Computed values

formula & space group & theory & result \\
\hline
O6WZn3 & Pna2_1 & DFT-r2SCAN & theoretical least direct gap 2.85 eV \\
Ag2O19W6 & Cmc2_1 & DFT-HSE06 & theoretical least direct gap 2.96 eV; theoretical band gap with spin-orbit coupling 2.90 eV; density 7.28 g/cm³; energy above competing phases 26 meV/atom \\
GeSc2Se4 & Fd-3m & DFT-HSE06 & theoretical least direct gap 1.29 eV; theoretical band gap with spin-orbit coupling 1.21 eV \\
Bi2IrSe5 & C2/m & HSE06+D3 & theoretical least direct gap 1.38 eV; density 8.60 g/cm³ \\